First-principles data

PET-MAD-S 1.6+D3(BJ) (machine-learned potential) run on monoclinic Sn5PbAs6 [Cm], cell parameters taken from Sn5GeAs6 finished: lowest optical phonon at the zone centre (negative if imaginary) = 33.95 cm⁻¹
PBEsol on HSE06 bands+SOC run on tetragonal MgZnO2 [I4_1/amd] finished: electron mobility at 300 K (mean over directions) = 249.7 cm²/(V s), electron mobility at 300 K (in the basal plane) = 259.7 cm²/(V s), electron mobility at 300 K (along c) = 229.7 cm²/(V s), electron mobility at 300 K (in the strained plane, on average) = 259.7 cm²/(V s), electron mobility at 300 K (normal to the strained plane) = 229.7 cm²/(V s)
r²SCAN run on trigonal TaNb3C2Sb2 [P3m1] finished: density of states within about 0.2 eV of the Fermi level = 0.486 states/eV per atom
HSE06 run on orthorhombic ZrPd3Au2 [Cmmm], biaxially strained by +1% in the (001) plane finished: volume = 16.6 Å³ per atom
HSE06 run on Pb3MgSnTe5 [R3m] finished: volume = 32.4 Å³ per atom
LDA run on rhombohedral Sb2B3P4As [R3m] (remark: doubtful: it includes the strain energy of another functional's geometry) finished: energy of formation = 0.13 eV per atom
PET-OMAD-S (machine-learned potential) run on tetragonal Ta8Al [I4/mmm], biaxially strained by +0.5% in the (001) plane finished: energy relative to the unstrained cell = 0.431 meV/atom, mean in-plane stress, positive in tension = 0.777 GPa
vdW-DF-cx run on tetragonal Ir2InPb [P4/mmm] finished: density of states within about 0.2 eV of the Fermi level = 0.416 states/eV per atom, mean Fermi velocity = 6.239 10⁵ m/s, shear modulus (Hill average) = 47.30 GPa, Young's modulus (Hill average) = 129.9 GPa, elastic constant C11 = 243.3 GPa, elastic constant C12 = 107.2 GPa
mBEEF run on cubic MgTaF6 [Fm-3m] finished: density of states within about 0.2 eV of the Fermi level = 1.724 states/eV per atom
HSE06 run on hexagonal HfNbN2 [P6_3/mmc] (remark: doubtful: it includes the strain energy of another functional's geometry) finished: energy of formation = -1.40 eV per atom
HSE06 run on tetragonal Mo5GeSi4 [P4/mmm] finished: computed band gap = 0.00 eV
HSE06 run on monoclinic Ta5Ru [C2/m], +1.5% [010] uniaxial strain finished: volume = 17.2 Å³ per atom
HSE06 run on monoclinic K3NaCu2As2 [Pm] finished: energy of formation = -0.42 eV per atom
AM05 run on rhombohedral Hf2Co3Al [R-3m] finished: volume = 13.6 Å³ per atom
PBEsol run on NbWRu6Si4 [I4/mmm], at 4 GPa finished: density of states within about 0.4 eV of the Fermi level = 0.491 states/eV per atom
PET-OMat-S (machine-learned potential) run on cubic ZrTiV4 [F-43m] finished: lowest optical phonon at the zone centre (negative if imaginary) = 89.41 cm⁻¹